First-principles data

tetragonal potassium superoxide (space group #139) / LDA / spin moment of oxygen 0.31 μ_B